a parallel bilayer of PtSe2 on HfSe2 midway between AbC AbC and AbC BcA stacking (sites lettered from the bottom, anions in capitals, strained to a common lattice) was studied in HSE06-D3(BJ) on r²SCAN+rVV10 geometries (remark: not checked against measurements; sensitive to the layer spacing, which this method didn't relax), where its ΔE_stack vs. AbC AbC equals 53.13 meV per unit cell. Within rev-vdW-DF2, a parallel bilayer of PtS2 on HfS2 midway between AbC AbC and AbC BcA stacking (sites lettered from the bottom, anions in capitals, strained to a common lattice) (remark: not checked against measurements; sensitive to the choice of valence shells) is found to have a ΔE_stack vs. AbC AbC of 32.96 meV per unit cell and an interlayer distance between facing atomic planes of 3.045 Å. a parallel bilayer of HfSe2 on ZrSe2 midway between AbC AbC and AbC BcA stacking (sites lettered from the bottom, anions in capitals, strained to a common lattice) was studied in HSE06-D3(BJ) on r²SCAN+rVV10 geometries (remark: not checked against measurements; sensitive to the layer spacing, which this method didn't relax), where its ΔE_stack vs. AbC AbC equals 45.43 meV per unit cell. a parallel bilayer of SnS2 midway between AbC AbC and AbC BcA stacking (sites lettered from the bottom, anions in capitals) was studied in rev-vdW-DF2 (remark: not checked against measurements; sensitive to the choice of valence shells), where its ΔE_stack vs. AbC AbC equals 25.17 meV per unit cell and its interlayer distance between facing atomic planes equals 3.103 Å. Within HSE06-D3(BJ) on r²SCAN+rVV10 geometries, a parallel bilayer of PtS2 in AbC CaB stacking (sites lettered from the bottom, anions in capitals) (remark: not checked against measurements; sensitive to the layer spacing, which this method didn't relax) is found to have a ΔE_stack vs. AbC AbC of 190.87 meV per unit cell. a parallel bilayer of SnSe2 midway between AbC AbC and AbC BcA stacking (sites lettered from the bottom, anions in capitals) was studied in LDA (remark: not checked against measurements), where its ΔE_stack vs. AbC AbC equals 45.51 meV per unit cell and its interlayer distance between facing atomic planes equals 2.972 Å. Within HSE06-D3(BJ) on r²SCAN+rVV10 geometries, 2L HfSe₂ with parallel AbC BcA stacking (sites lettered from the bottom, anions in capitals) (remark: not checked against measurements; sensitive to the layer spacing, which this method didn't relax) is found to have a ΔE_stack vs. AbC AbC of 39.83 meV per unit cell. a parallel bilayer of SnSe2 on ZrSe2 with its upper layer shifted 5/6 of the cell's long diagonal from AbC CaB stacking (sites lettered from the bottom, anions in capitals, strained to a common lattice, AbC AbC is at 1/3) was studied in r²SCAN+rVV10 (remark: not checked against measurements), where its ΔE_stack vs. AbC AbC equals 55.92 meV per unit cell, its interlayer distance between facing atomic planes equals 3.504 Å and its ΔV (top vacuum − bottom vacuum) equals 58.9 mV. a parallel bilayer of SnSe2 on HfSe2 in AbC CaB stacking (sites lettered from the bottom, anions in capitals, strained to a common lattice) was studied in optB86b-vdW (remark: not checked against measurements; sensitive to the choice of valence shells), where its ΔE_stack vs. AbC AbC equals 85.07 meV per unit cell and its interlayer distance between facing atomic planes equals 3.664 Å. Within optB86b-vdW, a parallel bilayer of HfS2 on ZrS2 in AbC CaB stacking (sites lettered from the bottom, anions in capitals, strained to a common lattice) (remark: not checked against measurements; sensitive to the choice of valence shells) is found to have a ΔE_stack vs. AbC AbC of 75.34 meV per unit cell and an interlayer distance between facing atomic planes of 3.474 Å. Within rev-vdW-DF2, a parallel bilayer of SnS2 on HfS2 in AbC BcA stacking (sites lettered from the bottom, anions in capitals, strained to a common lattice) (remark: not checked against measurements; sensitive to the choice of valence shells) is found to have a ΔE_stack vs. AbC AbC of 16.15 meV per unit cell and an interlayer distance between facing atomic planes of 3.053 Å. Within LDA, a parallel-stacked PtSe₂ (top)/HfS₂ (bottom) bilayer in the AbC BcA configuration (sites lettered from the bottom, anions in capitals, strained to a common lattice) (remark: not checked against measurements) is found to have a ΔE_stack vs. AbC AbC of 25.58 meV per unit cell, an interlayer distance between facing atomic planes of 2.952 Å, a ΔV (top vacuum − bottom vacuum) of 67.6 mV, an interlayer shear mode of rigid layers of 12.1 cm-1 and an interlayer breathing frequency ωLB in the rigid-layer model of 28.8 cm-1.